Within r2SCAN on an unrelaxed geometry taken from a crystal, gaseous Fe(C11H5F6N3)(hfac)2 (C11H5F6N3 has SMILES FC(F)(F)c1cc(C(F)(F)F)nc(-c2ccccn2)n1) (from the crystal with space group P21/c, 4 formula units per primitive cell) is found to have a relative energy of the S = 1 state with respect to the S = 2 state of 91 kJ mol⁻¹ and a relative energy of the S = 0 state with respect to the S = 2 state of 113 kJ mol⁻¹.